First-principles data

formula	symmetry	case	method	remark	energy relative to the P4/mmm ordering with 33% unlike pairs [meV per atom]
Zr-Mn-Cu compound Zr2MnCu	I4/mmm	-	MACE-MPA-0 (machine-learned potential)	-	42.58
Ba2FeTaO6	Fm-3m	P4/mmm order with 100% unlike pairs	mBEEF	not the ground state; doubtful: it includes the strain energy of another functional's geometry	-31.41
Zr-Mn-Rh compound Zr2MnRh	P4/mmm	P4/mmm-ordered, unlike-pair fraction 67%	MACE-MPA-0 (machine-learned potential)	-	41.63